[r²SCAN+rVV10] Q³ α-cristobalite SiO2(101) surface (4.9 SiOH nm⁻²), band of the O-H stretch of weakly hydrogen-bonded OH bonded to Si (the lower in wavenumber of 2 such; 2 modes per cell) at the reacting site after the step Zn-O-H* + HfCl4 → Zn-O-HfCl3* + HCl (earlier: ZnMe2 binds at O-H and loses Me as CH4, then H2O replaces the grafted group's Me with OH, releasing CH4), lateral cell size 1.6 nm² (remark: such values missed their lab check in r2SCAN+rVV10; the product may have lower forms): ω_harm (lowest mode of the band) = 3695 cm⁻¹, ω_harm (highest mode of the band) = 3706 cm⁻¹, ω_harm for an E-field along the surface normal = 3706 cm⁻¹, infrared absorption wavenumber (harmonic approx., in-plane field) = 3699 cm⁻¹
[r²SCAN+rVV10] clean Ru(0001) surface, band of the skeletal bend at C bonded to two C and O (mixed with the rock of CH3 bonded to C; the 2nd highest in wavenumber of 4 such; 2 modes per cell) at the reacting site after the step Cu(acac)2 → Cu(acac)* + acac*, lateral cell size 1.0 nm² (remark: such values missed their lab check in r2SCAN+rVV10; the product may have lower forms): ω_harm (lowest mode of the band) = 494 cm⁻¹, ω_harm (highest mode of the band) = 520 cm⁻¹